Within DFT (r2SCAN), an O atom (bonded to 3 Ga; 3.20 Å from the defect) at interstitial H (charge +1; as a hydroxyl; nearest metals Ga at 2.5 Å, Ga at 2.5 Å, Ga at 3.3 Å, Zn at 3.4 Å and Ga at 3.5 Å) in amorphous mixed oxide of indium, gallium and zinc in the atomic proportions 1:3:2 (remark: not checked against measurements; a learned potential made the glass; without the cell's charged background, about 0.2 eV higher per unit of positive charge; with the core hole its sign may differ) is found to have an initial-state O 1s core-level binding energy shift relative to the O average in the defect-free film of 0.65 eV and an O 1s binding energy shift without final-state effects, relative to the same atom in the absence of the defect of -0.10 eV.
An O atom (bonded to 3 Ga; to 4 Ga without the defect; 3.42 Å from the defect) at interstitial H (charge +1; as a hydroxyl; nearest metals Ga at 2.5 Å, Ga at 2.5 Å, Ga at 2.7 Å, Ga at 2.9 Å and Ga at 3.1 Å) in am-Ga₂O₃ was studied in DFT (r2SCAN) (remark: not checked against measurements; a learned potential made the glass; without the cell's charged background, about 0.2 eV higher per unit of positive charge; with the core hole its sign may differ), where its initial-state O 1s core-level binding energy shift relative to the O average in the defect-free film equals 0.51 eV and its O 1s binding energy shift without final-state effects, relative to the same atom in the absence of the defect equals 0.39 eV.
An O atom (bonded to 2 Ga and 1 Zn; 2.60 Å from the defect) at an O vacancy holding two H (charge 0; as two H on metals; the missing O was bonded to 2 Ga and 1 Zn; nearest metals Ga at 1.7 Å, Ga at 1.9 Å, Zn at 2.0 Å, Ga at 3.0 Å and Ga at 3.2 Å) in a-GaZnO (Ga:Zn = 5:1) was studied in DFT (r2SCAN) (remark: not checked against measurements; a learned potential made the glass; with the core hole its sign may differ), where its initial-state O 1s core-level binding energy shift relative to the O average in the defect-free film equals -0.49 eV and its O 1s binding energy shift without final-state effects, relative to the same atom in the absence of the defect equals -0.25 eV.
Within DFT (r2SCAN), an O atom (bonded to 1 In, 2 Ga and 1 Zn; 3.53 Å from the defect) at an O vacancy with one H 3.5 Å away (charge -1; as H on metal; the missing O was bonded to 3 In and 1 Ga; the metals nearest to the vacant site are In at 1.6 Å, In at 1.8 Å, In at 2.2 Å, Zn at 3.5 Å and Ga at 3.6 Å) in amorphous InGaZnO4 (remark: not checked against measurements; a learned potential made the glass; metals trap two of the electrons, and in HSE06 such forms are almost never as stable as charge +1; without the cell's charged background, about 0.2 eV higher per unit of positive charge; with the core hole its sign may differ) is found to have an initial-state O 1s core-level binding energy shift relative to the O average in the defect-free film of -0.04 eV and an O 1s binding energy shift without final-state effects, relative to the same atom in the absence of the defect of 0.16 eV.
Within DFT (r2SCAN), an O atom (bonded to 2 In, 1 Ga and 1 Zn; 2.91 Å from the defect) at an O vacancy holding one H (charge -1; as H on metal; the missing O was bonded to 1 In and 2 Zn; nearest metals Zn at 1.7 Å, Zn at 1.9 Å, In at 2.3 Å, Ga at 3.3 Å and Ga at 3.7 Å) in amorphous In-Ga-Zn oxide (In:Ga:Zn = 1:2:1) (remark: not checked against measurements; a learned potential made the glass; metals trap two of the electrons, and in HSE06 such forms are almost never as stable as charge +1; without the cell's charged background, about 0.2 eV higher per unit of positive charge; with the core hole its sign may differ) is found to have an initial-state O 1s core-level binding energy shift relative to the O average in the defect-free film of 0.22 eV and an O 1s binding energy shift without final-state effects, relative to the same atom in the absence of the defect of 0.20 eV.
An O atom (bonded to 4 In; 2.54 Å from the defect) at an O vacancy (charge 0; the missing O was bonded to 3 In and 1 Ga; nearest metals Ga at 1.6 Å, In at 2.1 Å, In at 2.3 Å, In at 2.6 Å and In at 3.2 Å) in a-InGaO (In:Ga = 1:1) was studied in DFT (r2SCAN) (remark: not checked against measurements; a learned potential made the glass; with the core hole its sign may differ), where its initial-state O 1s core-level binding energy shift relative to the O average in the defect-free film equals 0.32 eV and its O 1s binding energy shift without final-state effects, relative to the same atom in the absence of the defect equals 0.15 eV.
Within DFT (r2SCAN), an O atom (bonded to 2 In and 1 Zn; 3.46 Å from the defect) at an O vacancy with one H 2.1 Å away (charge -1; as H on metal; the missing O was bonded to 2 In and 1 Ga; the metals nearest to the vacant site are Ga at 1.5 Å, In at 1.7 Å, In at 2.3 Å, Ga at 3.8 Å and In at 3.9 Å) in amorphous mixed oxide of indium, gallium and zinc in the atomic proportions 2:1:1 (remark: not checked against measurements; a learned potential made the glass; metals trap two of the electrons, and in HSE06 such forms are almost never as stable as charge +1; without the cell's charged background, about 0.2 eV higher per unit of positive charge; with the core hole its sign may differ) is found to have an initial-state O 1s core-level binding energy shift relative to the O average in the defect-free film of -0.29 eV and an O 1s binding energy shift without final-state effects, relative to the same atom in the absence of the defect of 0.05 eV.
An O atom (bonded to 1 In and 2 Zn; 3.61 Å from the defect) at interstitial H (charge -1; as H on metal; nearest metals In at 1.8 Å, Zn at 2.5 Å, Zn at 2.6 Å, Zn at 2.7 Å and Zn at 3.2 Å) in a-InZnO (In:Zn = 1:3) was studied in DFT (r2SCAN) (remark: not checked against measurements; a learned potential made the glass; usually not the lowest form at this charge; without the cell's charged background, about 0.2 eV higher per unit of positive charge; with the core hole its sign may differ), where its initial-state O 1s core-level binding energy shift relative to the O average in the defect-free film equals -0.64 eV and its O 1s binding energy shift without final-state effects, relative to the same atom in the absence of the defect equals 0.09 eV.
An O atom (bonded to 2 Ga and 2 Zn; 3.23 Å from the defect) at interstitial H (charge -1; as a hydroxyl; nearest metals Zn at 2.4 Å, Zn at 2.4 Å, Zn at 2.4 Å, Zn at 2.7 Å and Ga at 2.9 Å) in a-GaZnO (Ga:Zn = 1:2) was studied in DFT (r2SCAN) (remark: not checked against measurements; a learned potential made the glass; it may ionize in a larger cell; metals trap two of the electrons, and in HSE06 such forms are almost never as stable as charge +1; includes a lasting rearrangement of the glass; without the cell's charged background, about 0.2 eV higher per unit of positive charge; with the core hole its sign may differ), where its initial-state O 1s core-level binding energy shift relative to the O average in the defect-free film equals -0.09 eV and its O 1s binding energy shift without final-state effects, relative to the same atom in the absence of the defect equals -0.16 eV.
Within DFT (r2SCAN), an O atom (bonded to 1 In, 1 Ga and 2 Zn; 3.20 Å from the defect) at an O vacancy with one H 3.9 Å away (charge -1; as H on metal; the missing O was bonded to 1 In, 2 Ga and 1 Zn; the metals nearest to the vacant site are Zn at 1.5 Å, Ga at 1.8 Å, Ga at 2.1 Å, Zn at 2.6 Å and In at 3.6 Å) in amorphous In-Ga-Zn oxide (In:Ga:Zn = 2:3:1) (remark: not checked against measurements; a learned potential made the glass; metals trap two of the electrons, and in HSE06 such forms are almost never as stable as charge +1; without the cell's charged background, about 0.2 eV higher per unit of positive charge; with the core hole its sign may differ) is found to have an initial-state O 1s core-level binding energy shift relative to the O average in the defect-free film of 0.01 eV and an O 1s binding energy shift without final-state effects, relative to the same atom in the absence of the defect of -0.03 eV.
An O atom (bonded to 2 In and 2 Zn; 3.50 Å from the defect) at an O vacancy holding two H (charge +2; as one H on metal and a hydroxyl; the missing O was bonded to 1 In and 2 Zn; nearest metals Zn at 1.7 Å, In at 2.1 Å, Zn at 2.5 Å, In at 3.4 Å and In at 3.5 Å) in a-InZnO (In:Zn = 2:1) was studied in DFT (r2SCAN) (remark: not checked against measurements; a learned potential made the glass; without the cell's charged background, about 0.2 eV higher per unit of positive charge; with the core hole its sign may differ), where its initial-state O 1s core-level binding energy shift relative to the O average in the defect-free film equals 0.32 eV and its O 1s binding energy shift without final-state effects, relative to the same atom in the absence of the defect equals 0.17 eV.
An O atom (bonded to 3 In and 1 Zn; 2.56 Å from the defect) at an O vacancy with one H 4.1 Å away (charge -1; as H on metal; the missing O was bonded to 3 In and 1 Ga; the metals nearest to the vacant site are In at 1.6 Å, In at 1.7 Å, In at 2.5 Å, In at 3.3 Å and In at 3.4 Å) in amorphous In-Ga-Zn oxide (In:Ga:Zn = 4:1:1) was studied in DFT (r2SCAN) (remark: not checked against measurements; a learned potential made the glass; it may ionize in a larger cell; metals trap two of the electrons, and in HSE06 such forms are almost never as stable as charge +1; without the cell's charged background, about 0.2 eV higher per unit of positive charge; with the core hole its sign may differ), where its initial-state O 1s core-level binding energy shift relative to the O average in the defect-free film equals -0.69 eV and its O 1s binding energy shift without final-state effects, relative to the same atom in the absence of the defect equals -0.59 eV.
An O atom (bonded to 3 In and 1 Ga; 3.00 Å from the defect) at an O vacancy holding one H (charge +1; as H on metal; the missing O was bonded to 3 In; nearest metals In at 2.0 Å, In at 2.1 Å, In at 2.3 Å, Zn at 2.8 Å and Ga at 3.3 Å) in amorphous mixed oxide of indium, gallium and zinc in the atomic proportions 3:1:1 was studied in DFT (r2SCAN) (remark: not checked against measurements; a learned potential made the glass; includes a lasting rearrangement of the glass; without the cell's charged background, about 0.2 eV higher per unit of positive charge; with the core hole its sign may differ), where its initial-state O 1s core-level binding energy shift relative to the O average in the defect-free film equals 0.22 eV and its O 1s binding energy shift without final-state effects, relative to the same atom in the absence of the defect equals -0.04 eV.
Within DFT (r2SCAN), an O atom (bonded to 1 In and 4 Zn; 3.58 Å from the defect) at an O vacancy (charge +2; the missing O was bonded to 2 In and 2 Zn; nearest metals In at 2.4 Å, In at 2.5 Å, Zn at 2.6 Å, Zn at 2.6 Å and Zn at 3.4 Å) in amorphous In-Zn oxide (In:Zn = 1:5) (remark: not checked against measurements; a learned potential made the glass; without the cell's charged background, about 0.2 eV higher per unit of positive charge; with the core hole its sign may differ) is found to have an initial-state O 1s core-level binding energy shift relative to the O average in the defect-free film of 0.01 eV and an O 1s binding energy shift without final-state effects, relative to the same atom in the absence of the defect of -0.01 eV.
Within DFT (r2SCAN), an O atom (bonded to 2 In and 1 Zn; 2.55 Å from the defect) at an O vacancy holding two H (charge 0; as two H on metals; the missing O was bonded to 2 In and 2 Zn; nearest metals Zn at 1.8 Å, In at 2.2 Å, In at 2.4 Å, Zn at 2.6 Å and Ga at 3.3 Å) in amorphous mixed oxide of indium, gallium and zinc in the atomic proportions 1:1:2 (remark: not checked against measurements; a learned potential made the glass; with the core hole its sign may differ) is found to have an initial-state O 1s core-level binding energy shift relative to the O average in the defect-free film of -0.30 eV and an O 1s binding energy shift without final-state effects, relative to the same atom in the absence of the defect of -0.03 eV.
Within DFT (r2SCAN), an O atom (bonded to 1 In and 2 Ga; 3.34 Å from the defect) at interstitial H (charge -1; as H on metal; nearest metals Ga at 1.5 Å, Ga at 2.6 Å, Ga at 2.6 Å, In at 2.9 Å and Zn at 3.2 Å) in amorphous mixed oxide of indium, gallium and zinc in the atomic proportions 1:4:1 (remark: not checked against measurements; a learned potential made the glass; usually not the lowest form at this charge; includes a lasting rearrangement of the glass; without the cell's charged background, about 0.2 eV higher per unit of positive charge; with the core hole its sign may differ) is found to have an initial-state O 1s core-level binding energy shift relative to the O average in the defect-free film of -0.27 eV and an O 1s binding energy shift without final-state effects, relative to the same atom in the absence of the defect of -0.05 eV.